DFT results

Cu3Au3As2 [Fmmm] was studied in GGA-PBEsol (remark: doubtful: the cell and its end members may not have kept one structure), where its Cu3As–Au3As mixing energy (Pm-3m endmembers as reference) equals -4.191 meV atom⁻¹.